First-principles data

Compound & Symmetry & Theory & Remark & Hole conductivity effective mass (directional harmonic mean) [m_0] \\
\hline
Ca$_{2}$TiZrO$_{6}$ & P4/mmm & PBEsol & doubtful & 1.281 \\